DFT results

Task: estimate the r2SCAN+D3(BJ) result for a neutral Zr vacancy (next to 2 S and 4 Se) in Zr2SSe3 in Cm (36-atom cell) (remark: doubtful: the cell, or its vacuum, may be too small for this result).
Answer: average nearest-neighbor outward relaxation at the defect site 0.213 Å and largest atomic shift in the host crystal 0.974 Å

Task: estimate the PBE+D3(BJ) result for neutral antisite W on the Mo sublattice in ordered W<sub>0.5</sub>Mo<sub>0.5</sub>SSe in P3m1 (24-atom supercell).
Answer: average nearest-neighbor outward relaxation at the defect site 0.002 Å and largest atomic shift in the host crystal 0.005 Å

Task: estimate the DFT (PBEsol) result for neutral antisite Ru on the Co sublattice in RuCoAl<sub>2</sub> in P4/mmm (32-atom supercell).
Answer: average nearest-neighbor outward relaxation at the defect site 0.026 Å and largest atomic shift in the host crystal 0.028 Å

Task: estimate the DFT (PBE) result for a neutral Zr vacancy in Li<sub>2</sub>ZrTeO<sub>6</sub> in R3 (40-atom supercell).
Answer: average nearest-neighbor outward relaxation at the defect site 0.086 Å and largest atomic shift in the host crystal 2.441 Å

Task: estimate the DFT (PBEsol) result for a neutral C vacancy in GeSi<sub>4</sub>C in P3m1 (24-atom supercell).
Answer: average nearest-neighbor outward relaxation at the defect site -0.219 Å and largest atomic shift in the host crystal 1.319 Å

Task: estimate the PBE+D3(BJ) result for a neutral Se vacancy (next to 2 Mo and 1 Ta) in ordered TaW<sub>0.5</sub>Mo<sub>0.5</sub>Se<sub>4</sub> in Pmm2 (24-atom supercell).
Answer: average nearest-neighbor outward relaxation at the defect site -0.111 Å and largest atomic shift in the host crystal 0.145 Å

Task: estimate the PBE+D3(BJ) result for neutral antisite Te on the Se sublattice in tetradymite-type Sb<sub>2</sub>SeTe<sub>2</sub> in R-3m (biaxially strained by +2% in the (0001) plane, cell of 35 atoms).
Answer: average nearest-neighbor outward relaxation at the defect site 0.092 Å and largest atomic shift in the host crystal 0.098 Å

Task: estimate the DFT (PBE) result for neutral antisite C on the N sublattice (site 2 of 2) in Zr<sub>5</sub>C<sub>2</sub>N<sub>3</sub> in R-3m (40-atom supercell).
Answer: average nearest-neighbor outward relaxation at the defect site -0.009 Å and largest atomic shift in the host crystal 0.025 Å

Task: estimate the r2SCAN meta-GGA result for a neutral Cs vacancy (site 2 of 2) in Cs<sub>2</sub>ZrBr<sub>3</sub>I<sub>3</sub> in R3m (36-atom supercell).
Answer: average nearest-neighbor outward relaxation at the defect site 0.050 Å and largest atomic shift in the host crystal 0.114 Å

Task: estimate the DFT (PBEsol) result for a neutral Fe vacancy in L10 PtFe in P4/mmm (32-atom cell) (remark: not the ground state).
Answer: average nearest-neighbor outward relaxation at the defect site -0.022 Å and largest atomic shift in the host crystal 0.039 Å

Q: What does r2SCAN meta-GGA give for a neutral C vacancy (site 2 of 4) in Ti<sub>3</sub>Ta<sub>3</sub>Al<sub>2</sub>C<sub>4</sub> in P3m1 (48-atom supercell)?
A: The average nearest-neighbor outward relaxation at the defect site is 0.053 Å and the largest atomic shift in the host crystal is 0.060 Å.

Q: What does r2SCAN meta-GGA give for a neutral Sr vacancy (8-fold site) in Sr<sub>3</sub>Ir<sub>2</sub>O<sub>7</sub> in Ccce (48-atom supercell)?
A: The average nearest-neighbor outward relaxation at the defect site is 0.094 Å and the largest atomic shift in the host crystal is 0.193 Å.

Task: estimate the DFT (PBEsol) result for a neutral O vacancy (site 1 of 2) in ordered Ba<sub>0.5</sub>Ca<sub>0.5</sub>WO<sub>4</sub> in I-4 (24-atom supercell).
Answer: average nearest-neighbor outward relaxation at the defect site 0.144 Å and largest atomic shift in the host crystal 0.257 Å

Task: estimate the DFT (PBE) result for neutral antisite P on the As sublattice in ordered AlP<sub>0.5</sub>As<sub>0.5</sub> in R3m (64-atom supercell).
Answer: average nearest-neighbor outward relaxation at the defect site -0.065 Å and largest atomic shift in the host crystal 0.065 Å

Q: What does DFT (PBE) give for neutral antisite Al on the Ga sublattice (site 2 of 2) in ordered Ga<sub>0.5</sub>Al<sub>0.5</sub>P in Cm (32-atom supercell)?
A: The average nearest-neighbor outward relaxation at the defect site is -0.006 Å and the largest atomic shift in the host crystal is 0.009 Å.

Task: estimate the DFT (PBEsol) result for neutral antisite Ni on the Mo sublattice (next to 8 Al and 2 Cu) in Mo<sub>2</sub>CuNiAl<sub>8</sub> in P4/mmm (24-atom supercell).
Answer: average nearest-neighbor outward relaxation at the defect site -0.027 Å and largest atomic shift in the host crystal 0.062 Å

Q: What does r2SCAN meta-GGA give for a neutral Si vacancy (next to 6 Ni, 1 Pd and 2 Ru) in Ru<sub>4</sub>PdNi<sub>3</sub>Si<sub>4</sub> in Pm (24-atom supercell)?
A: The average nearest-neighbor outward relaxation at the defect site is -0.021 Å and the largest atomic shift in the host crystal is 0.181 Å.

Task: estimate the DFT (PBEsol) result for neutral antisite Mo on the W sublattice (site 3 of 3) in ordered W<sub>0.75</sub>Mo<sub>0.25</sub>O<sub>3</sub> in P4mm (32-atom supercell).
Answer: average nearest-neighbor outward relaxation at the defect site -0.008 Å and largest atomic shift in the host crystal 0.017 Å

Task: estimate the r2SCAN meta-GGA result for a neutral Ta vacancy (site 1 of 3) in ZrTa<sub>5</sub>C<sub>6</sub> in P-3m1 (36-atom supercell).
Answer: average nearest-neighbor outward relaxation at the defect site 0.076 Å and largest atomic shift in the host crystal 0.098 Å

Q: What does DFT (PBE) give for a neutral Si vacancy (site 2 of 4) in Ge<sub>2</sub>Si in P3m1 (36-atom supercell)?
A: The average nearest-neighbor outward relaxation at the defect site is -0.273 Å and the largest atomic shift in the host crystal is 0.450 Å.

Task: estimate the DFT (PBEsol) result for a neutral O vacancy (next to 1 Mo) in ordered W<sub>0.5</sub>Mo<sub>0.5</sub>O<sub>3</sub> in P4mm (32-atom supercell).
Answer: average nearest-neighbor outward relaxation at the defect site 0.472 Å and largest atomic shift in the host crystal 0.472 Å

Q: What does DFT-LDA give for a neutral Nb vacancy in TaNb<sub>2</sub>N<sub>3</sub> in P-6m2 (24-atom supercell)?
A: The average nearest-neighbor outward relaxation at the defect site is 0.087 Å and the largest atomic shift in the host crystal is 0.116 Å.

Task: estimate the DFT (PBEsol) result for a neutral Si vacancy (site 9 of 11) in Ge<sub>3</sub>Si<sub>11</sub> in R3m (42-atom supercell).
Answer: average nearest-neighbor outward relaxation at the defect site -0.561 Å and largest atomic shift in the host crystal 1.896 Å

Task: estimate the DFT (PBEsol) result for a neutral Cu vacancy in LiYCu<sub>4</sub> in F-43m (24-atom supercell).
Answer: average nearest-neighbor outward relaxation at the defect site 0.022 Å and largest atomic shift in the host crystal 0.064 Å